tungsten (W) (Im-3m, #229), ordered alloy formed by replacing 1 out of every 16 W atoms with Cd, charge-neutral W15Cd cell with Pm-3m symmetry, uniaxial tensile loading along [100], all other stress components relaxed to zero / RPBE / tensile Cauchy stress σ at a strain of 1% 3.15 GPa / tensile Cauchy stress σ at a strain of 2.5% 7.45 GPa / tensile Cauchy stress σ at a strain of 5% 13.4 GPa / tensile Cauchy stress σ at a strain of 7.5% 17.5 GPa / tensile Cauchy stress σ at a strain of 10% 19.5 GPa / tensile Cauchy stress σ at a strain of 12.5% 19.9 GPa
scandium trialuminide (Al3Sc) (Pm-3m, #221), L12 structure, hydrostatic tension of 2 GPa held constant, [100] uniaxial tension, other stresses relaxed, stress and strain zeroed at the hydrostatic state / PBEsol / tensile Cauchy stress σ at a strain of 1% 1.69 GPa / tensile Cauchy stress σ at a strain of 2.5% 4.06 GPa / tensile Cauchy stress σ at a strain of 5% 7.42 GPa / tensile Cauchy stress σ at a strain of 7.5% 10.2 GPa / tensile Cauchy stress σ at a strain of 10% 11.8 GPa